Calculations on fluorite CdF2 (Fm-3m) with RPBE (remark: of the electrons alone, at long wavelengths) yield a refractive index of 1.68 and a birefringence of 0.000. When CdF2 (Fm-3m) is measured, the refractive index is 1.562 (at 589 nm).